Computed values

According to r2SCAN+rVV10, the reaction As-Se + NH3 → As-NH2 + H-Se of one molecule with one As-Se bond in a-As2Se3 (in the pre-reactive complex for attack at As in 3-fold Se coordination, at a typical 2.42 Å bond to a leaving Se that links 2 As at an angle of 100°) (remark: a learned potential made the glass) has a Bader charge of the attacked As of 0.51 e, a Bader charge of the leaving Se of -0.34 e, a Bader charge of the molecule's N of -1.22 e and a Bader charge of the transferred H of 0.44 e.